r2SCAN+rVV10 run on RuCo5Ni4 (space group Pm) finished: electronic density of states near the Fermi level (within about 0.4 eV) = 0.742 states/eV per atom, electron spin polarization in an energy window around E_F = -51.36 %, max. atomic spin moment m_s = 1.995 μ_B
GGA-PBEsol run on HfPtPd2 (space group Cmcm) finished: electronic density of states near the Fermi level (within about 0.2 eV) = 0.236 states/eV per atom, shear modulus (VRH average) = 89.49 GPa, Young's modulus (Voigt–Reuss–Hill average) = 236.4 GPa, VRH Poisson's ratio = 0.321, isotropic aggregate V_P = 4.662 km/s, polycrystalline transverse sound velocity = 2.395 km/s
HSE run on SnPbZn₂Rb₄ (space group Amm2) finished: calculated widest DOS gap near the Fermi level E_F = 0.684 eV, calculated E_gap (HOMO-LUMO) = 0.684 eV
MACE-MPA-0 (machine-learned potential) run on CdHg2ZnS4 (space group P3m1), (11-20) surface, 6.1 Å film finished: E_surf = 0.23 J/m^2